{"compound": "FeTa", "space_group": "Pm-3m", "method": "EAM (force field)", "ΔH_mix from the Im-3m end members Ta and Fe [meV/atom]": -425.7}